Computed values

r²SCAN+rVV10 gives Tl2Se [P63/mmc] a cell volume per atom of 33 Å3/atom. r²SCAN+U gives TaMoO4 [Cmmm, No. 65] a cell volume per atom of 12 Å3/atom. DFT (r2SCAN) gives Ni27Bi15S16 [P1] a cell volume per atom of 18 Å3/atom. DFT (r2SCAN) predicts that TaNb2Ge6 [C222, No. 21] has a cell volume per atom of 16 Å3/atom. r²SCAN+rVV10 gives PaOI3 [C2/m] a cell volume per atom of 37 Å3/atom. DFT (r2SCAN) gives CaSmAlGeO6 [Pc, No. 7] a cell volume per atom of 10 Å3/atom. HSE06+D3 gives Cd7PdCl12F6 [P312, No. 149] a cell volume per atom of 21 Å3/atom. r²SCAN+U predicts that Ba7Cu4PdIr4O24 [Cmm2, No. 35] has a cell volume per atom of 14 Å3/atom. r²SCAN+D4 gives La6(NH2)2As5 [C2/m, No. 12] a cell volume per atom of 22 Å3/atom. r²SCAN+rVV10 gives RbAlTe2 [C2/c] a cell volume per atom of 38 Å3/atom. r²SCAN+rVV10 gives ScO(OH) [I4/m, No. 87] a cell volume per atom of 12 Å3/atom. DFT (r2SCAN) predicts that Zr17N18 [R-3m] has a cell volume per atom of 12 Å3/atom. DFT (r2SCAN) predicts that BeAl2Si34C36 [Cm, No. 8] has a cell volume per atom of 10 Å3/atom. DFT (r2SCAN) gives VMn2C2 [Cmcm, No. 63] a cell volume per atom of 10 Å3/atom. hybrid DFT (HSE06) predicts that LaBi2CuO4Br2 [Cccm, No. 66] has a cell volume per atom of 20 Å3/atom. r²SCAN+rVV10 gives ThO(CO3) [P-62c, No. 190] a cell volume per atom of 11 Å3/atom. DFT (r2SCAN) gives ZrCo2GaAl4 [I4/mmm] a cell volume per atom of 14 Å3/atom. r²SCAN+rVV10 gives Li7Ag2As3 [P6_3cm, No. 185] a cell volume per atom of 16 Å3/atom. r²SCAN+rVV10 predicts that AgMgGaTe3 [Cm, No. 8] has a cell volume per atom of 31 Å3/atom. DFT (PBEsol) gives CaRh5In4 [C2/m, No. 12] a cell volume per atom of 17 Å3/atom. DFT (r2SCAN) predicts that BaUPt2 [Pmmn, No. 59] has a cell volume per atom of 27 Å3/atom. DFT (r2SCAN) predicts that Ir6InSn2B3 [P-62m, No. 189] has a cell volume per atom of 15 Å3/atom. DFT (r2SCAN) gives LiB6N4 [P-3m1, No. 164] a cell volume per atom of 9 Å3/atom. HSE06+D3 gives Ca2Hg5Cd5O10(OH)2Cl2 [R3m] a cell volume per atom of 16 Å3/atom.